When hexagonal FeGe (under +2.4% shear between [0001] and [1-100]) is calculated with WC, the magnetic moment is 0.64 μB/atom. In experiments on unstrained FeGe (B20, P213), the saturation moment per atom is 0.5 μB (bulk, field-saturated helimagnet).